Computed values

h-BN [P63/mmc], C on B's site next to Si on B's site, at the measured lattice, charge +1, spin 1/2, about C1 symmetry, nucleus: N with 3 B at 1.45 Å, 3.0 Å from the atom with the most spin | r²SCAN on HSE06 geometries | ¹⁴N nuclear quadrupole coupling constant -0.02 MHz | net spin within the atom's Voronoi cell 0.092 electrons
α-cristobalite SiO2(101) with 4.9 single silanols per nm², C atom (in C10H28GeO2SbSi2; bonded to 3 H and C; one of 2 alike) of the adsorbed product of the step O-Ge(OEt)3* + Sb(SiMe3)3 → O-Ge(OEt)2(Sb(SiMe3)2)* + SiMe3(OEt) (earlier: Ge(OEt)4 binds at O-H and loses OEt as EtOH), coverage 0.61 per nm² | PBEsol ΔSCF on r²SCAN+rVV10 geometries (remark: its lab check passed, but had no case like this; the product may have lower forms; less sure, as electrons probably drifted into a level that the hole pulls down) | C 1s core ionization energy (relative to the vacuum level of the surface with no adsorbate, calibrated using one experimental peak) 290.32 eV
ZrSi2 [Cmcm, No. 63], Pd substitutional on Si, most stable of the symmetry-inequivalent sites | r²SCAN | Bader charge on Pd -0.83 e | magnetic moment on the Pd atom 0 Bohr magnetons | trace of the relaxation volume tensor 1.3 Å³ | shortest palladium-silicon distance 2.54 angstrom | shortest palladium-zirconium distance 2.89 angstrom
diamond-cubic Ge [Fd-3m, No. 227], substitutional S complexed with substitutional Ga, at the measured lattice, charge 0, spin 1/2, about C3v symmetry, nucleus: Ge with 4 Ge at 2.45 to 2.46 Å, 9.78 Å from the atom with the most spin, mean of 3 alike | PBEsol on HSE06 geometries (remark: the cell is far too small for this state; sensitive to the k-mesh; rough, as it's sensitive to the k-mesh; the isotropic part lacks core polarization) | isotropic ⁷³Ge hyperfine constant -8.71 MHz | ⁷³Ge axial hyperfine parameter b (defined by A∥ = a + 2b) -0.12 MHz